crystal & space group & case & theory & remark & result \\
\hline
ZrTe2 & P-3m1 & +2% biaxial strain in the (0001) plane, other dimensions held & LDA & without LO-TO splitting & top zone-centre optical mode 214 cm^-1 \\
InSe & - & two-dimensional (2D) nanosheet & LDA & - & ionization potential 6.17 eV \\
rhombohedral ordered YSc$_{0.5}$In$_{0.5}$N$_2$ & R-3m & (10-10)-plane biaxial strain: +3% & r²SCAN & doubtful & CBM effective mass 0.48 m_e \\
NbO2 & P63/mmc & - & optB88-vdW & - & electronic density of states near the Fermi level (within about 0.2 eV) 0.770 states/eV per atom \\
GaTe & - & two-dimensional (2D) nanosheet & optB88-vdW & - & mean in-plane stiffness (2D Young's modulus) 54.15 N/m \\
monoclinic HfGeSiN$_4$ & Cm & (001)-plane biaxial strain: +2.4% & PET-OMAD-S+D3(BJ) (machine-learned potential) & - & ΔE vs. the undeformed cell 16.37 meV/atom; half-trace of the in-plane stress tensor (compression negative) 9.908 GPa \\
orthorhombic ordered Nb$_{0.75}$Ta$_{0.25}$O$_2$ & C222 & [100]–[001] shear strain: +0.75% & GGA-PBEsol & - & electronic density of states near the Fermi level (within about 0.4 eV) 0.205 states/eV per atom; ΔE vs. the undeformed cell 0.084 meV/atom; shear stress 1.151 GPa \\
FePtCdPb & P4mm & - & r²SCAN & - & magnetization M 0.71 μ_B/atom \\